First-principles data

Within PET-OMat-S+D3(BJ) (machine-learned potential), a neutral Cu interstitial in InGaAl2N4 [Pm] (32-atom cell, from the pure elements) is found to have an E_f of 4.1 eV.

A neutral Mo vacancy (site 1 of 2) in NbWMo2Se8 [Pmm2] (24-atom cell, from the pure elements) was studied in LAK (remark: doubtful: it includes the strain energy of another functional's geometry), where its E_f equals 5.4 eV.